Computed values

* Ga2PAs, (100) film, about 8 Å thick ({11-20} on the underlying hexagonal axes), with Sb for the outermost As: PBE mean NN distance 2.398 angstrom, z_max − z_min of the atomic positions 7.070 angstrom, nearest-neighbour separation between a substitutional atom and the host film 2.619 angstrom
* ordered Sn₀.₅Ge₀.₅ (space group #53): PET-MAD-S 1.6 (machine-learned potential) mean atomic volume 28.9 A^3/atom
* ordered Sc₀.₅Al₀.₅N (space group #166): PBEsol unit-cell parameter a 3.031 angstrom, unit-cell edge length c 14.68 angstrom, density ρ 4.264 g/cm3, mean NN distance 2.110 angstrom, mean interatomic distance between scandium and its 6 nearest neighbouring atoms 2.189 angstrom
* corundum-type In2O3 (space group R-3c), (0001) surface, 4.9 Å film: LAK CBM depth below vacuum 4.06 eV; vs experiment: In2O3 (Ia-3): electron affinity = 4.45 eV
* Hf₂ZrC₃ (space group #71): LDA E_form -0.99 eV atom⁻¹
* InGa₂Al₂Sb₅ (space group #160): PBE (remark: without LO-TO splitting) top zone-centre optical mode 309 cm^-1
* L10 NiCu, (110) slab, 5.2 Å thick film: PBE DOS near E_F (about ±0.2 eV) 1.693 states/eV per atom
* In₅AlGa₂P₃Sb₅ (space group #6): SevenNet-l3i5 (machine-learned potential) bulk elastic modulus 44 GPa
* LuAlO3 (space group R3c): PBEsol E_form -3.33 eV atom⁻¹
* CdZnO2 (space group P3m1), Y substituting for Cd, 1 in 9: PBEsol unit-cell parameter a 3.394 angstrom, unit-cell edge length c 5.632 angstrom, mean dopant–neighbour distance over the 4 closest atoms 2.126 angstrom, per-atom volume change ΔV/V_0 0.810 %
* ZrTaB4 (space group P6/mmm), W substituting for Zr, 1 in 4: PBEsol substitution energy 2.99 eV
* chalcopyrite CuAlS2 (space group I-42d), (110) surface, 9.4 Å film: SCAN CBM depth below vacuum 3.99 eV
* MoAs2 (space group I4/mmm), (100) surface, 8.4 Å film: PBE DOS near E_F (about ±0.2 eV) 0.778 states/eV per atom
* nickel monosilicide, (001)-cut slab, ≈11-Å-thick layer: PBEsol electron work function 4.47 eV
* A15 trivanadium silicide, neutral Si vacancy, calculated in a cell of 32 atoms: PBE (remark: doubtful: the average over energy may be far from the value at the Fermi level itself, and can even change the other way) DOS near E_F (about ±0.4 eV) 1.277 states/eV per atom
* tantalum, (110)-cut slab, ~14 Å thick, outermost Ta replaced by Ti: LDA net spin moment 0.00 Bohr magnetons per atom